DFT results

InGa5As6 (P31m), (10-10) slab, film 18.2 angstroms in thickness
functional: HSE06@PBE
ionisation energy: 5.23 eV

orthorhombic platinum silicide (Pnma), (100) slab, film 8.4 angstroms in thickness
functional: PBEsol
N(E) within ~0.2 eV of E_F: 0.325 states/eV per atom

ordered GaTe0.75Se0.25 (P3m1), neutral Li at an interstitial site (Li(i)), biaxially strained by +2.25% in the (0001) plane, supercell of 32 atoms, pure-element chemical potentials
functional: PBE+D4
remark: doubtful: it includes the strain energy of another functional's geometry
ΔE_f: -0.48 eV

Chevrel-phase Mo6SnS8, neutral S vacancy defect (VS) (3-fold site), 30-atom supercell
functional: PBE
mean outward relaxation of the nearest neighbours around the defect: 0.027 Å
largest displacement of a host atom: 0.102 Å